r²SCAN predicts that ilmenite-type ZnGeO3 [R-3] has a r²SCAN mean hole effective mass mh* of 3.06 m_e, an electron effective mass for density of states calculations of 0.25 m_e, a m*e along the lightest axis of 0.25 m_e, a m*e along the heaviest axis of 0.26 m_e, an energy separation to the next conduction band at the CBM of 3.76 eV and a density of states effective mass of holes mdh of 10.44 m_e.

a calculation of effective masses (r2SCAN on HSE06's structure, without spin-orbit coupling) gives rhombohedral LaAlO3 [R-3c] a r²SCAN mean hole effective mass mh* of 1.80 m_e, an electron effective mass for density of states calculations of 1.32 m_e, a m*e along the lightest axis of 0.84 m_e, a m*e along the heaviest axis of 0.86 m_e, an energy separation to the next conduction band at the CBM of 0.00 eV and a density of states effective mass of holes mdh of 5.65 m_e.

a calculation of effective masses (r2SCAN on HSE06's structure, without spin-orbit coupling) gives monoclinic KSi2N3 [Cc] a r²SCAN mean hole effective mass mh* of 2.02 m_e, an electron effective mass for density of states calculations of 0.85 m_e, a m*e along the lightest axis of 0.38 m_e, a m*e along the heaviest axis of 1.74 m_e, an energy separation to the next conduction band at the CBM of 1.85 eV and a density of states effective mass of holes mdh of 3.84 m_e.

a calculation of effective masses (r2SCAN on HSE06's structure, without spin-orbit coupling) gives Cs2Pb2O3 [R-3m] a r²SCAN mean hole effective mass mh* of 0.40 m_e, an electron effective mass for density of states calculations of 0.75 m_e, a m*e along the lightest axis of 0.42 m_e, a m*e along the heaviest axis of 0.60 m_e, an energy separation to the next conduction band at the CBM of 0.00 eV and a density of states effective mass of holes mdh of 0.37 m_e.